Au₂Cs₄PSb (space group No. 38) / DFT-PBEsol / CBM effective mass: 0.44 m_0
AsCs₂Eu₂P (space group No. 99) / MACE-MPA-0 (machine-learned potential) / enthalpy of formation: -0.74 eV/atom
KCO₂H (space group No. 63), (100) biaxial strain, ε = -1% / DFT-PBEsol / CBM effective mass: 2.12 m_0
Cr₂Ti (space group No. 227), under 12 GPa / r2SCAN+rVV10 / average DOS within approximately ±0.2 eV of the Fermi level: 0.482 states/eV per atom
AlPt₂Si (space group No. 11) / DFT-PBEsol / average DOS within approximately ±0.2 eV of the Fermi level: 0.216 states/eV per atom
Al₂As₃In₂P (space group No. 35), (001) biaxial strain, ε_∥ = +3%, ε_⊥ = 0 / PBEsol+D3(BJ) / calculated minimum direct band gap: 0.707 eV
CuO₆SrTe (space group No. 163), (0001) biaxial strain, ε = +2.4% / PBEsol+DMFT / largest lasting magnetic moment of any d shell in the paramagnetic regime: 0.250 μB / largest unscreened (instantaneous) d-shell local moment: 0.973 μB / QP mass enhancement: 1.258
Mo₃N₄W (space group No. 12) / r2SCAN+rVV10 / average DOS within approximately ±0.2 eV of the Fermi level: 0.412 states/eV per atom